transition-state theory on ωB97M-V//r2SCAN+rVV10 gives the reaction O-H* + Ru(EtCp)2 → O-Ru(EtCp)* + EtCpH (Ru(EtCp)2 = bis(ethylcyclopentadienyl)ruthenium) at a full inhibitor layer of butanoic acid (bound by nPrCOOH + OH* → C4H7O2* + H2O; 3.4 per nm²), less one molecule per cell, on amorphous SiO2 with 4.1 OH per nm² (1.45 nm² cell, gas at 10 Pa) (remark: not checked against measurements; one patch of a glass that a learned potential made; the separated products may be too high; the slab has a lower form; with estimated vibrations) an Arrhenius activation energy for desorption of the gaseous product at 250 °C of 1.07 eV and a common logarithm of k_des in s⁻¹ for the volatile product at 250 °C of 7.5.